Simulation summary

The (010) surface plane of Ni<sub>2</sub>Pr<sub>2</sub>Li [Cmmm] was studied in RPBE (remark: on the Li side of (010), next to Li, Ni and Pr), where its RPBE energy barrier for N<sub>2</sub> dissociation from the molecularly adsorbed state equals 0.56 eV and its RPBE energy of N<sub>2</sub> fragments coadsorbed on neighboring sites equals -1.73 eV.
The (111) surface plane of Al<sub>3</sub>GaLa<sub>2</sub> [Fmmm] was studied in RPBE (remark: on (111), next to Al and La), where its RPBE energy barrier for N<sub>2</sub> dissociation from the molecularly adsorbed state equals 0.39 eV.